Simulation summary

r2SCAN+rVV10 predicts that PuZnKTe3 in Cmcm, no. 63 has a plutonium 5f band centre (filled states only, valence band top at zero) of -0.86 eV, a number of 5s electrons per tellurium atom in filled states of 1.7, a tellurium 5s band centre (filled states only, valence band top at zero) of -10.91 eV, a number of 5p electrons per tellurium atom in filled states of 4.7 and a tellurium 5p band centre (filled states only, valence band top at zero) of -2.31 eV.